Calculated properties

Formula; Symmetry; Theory; Average volume per atom [Å3/atom]
monoclinic As2EuHfO8; C2; r²SCAN; 14.7
tetragonal lanthanum gold zinc silicide (La2AuZn4Si3); P-4m2; r²SCAN; 19.0
tetragonal platinum aluminum boride (PtAl4B); I4_1/amd; r²SCAN; 15.1
orthorhombic Nb12Pd3In intermetallic; Pmmm; r²SCAN; 17.6
SrPd6Sn4; P-6m2; r²SCAN; 19.6
orthorhombic Ag4AuBi intermetallic; Pmma; r²SCAN; 20.3
tetragonal iron cobalt aluminum boride (Fe2Co5AlB2); P4/mbm; r²SCAN; 10.0
monoclinic AsPd3Sb; C2/m; r²SCAN; 18.1
orthorhombic GeSiZr2; Amm2; r²SCAN; 18.1
orthorhombic Ti6CrIr5 intermetallic; Cmmm; r²SCAN; 14.6
monoclinic sodium actinium iodide (NaAcI4); C2/m; r²SCAN+rVV10; 44.2
VFe4Ir; C2/m; r²SCAN; 12.6